Calculated properties

Task: estimate the PET-OMat-S (machine-learned potential) result for trigonal SrMg₂Bi₂ [P3̄m1].
Answer: mean atomic volume 33 Å^3/atom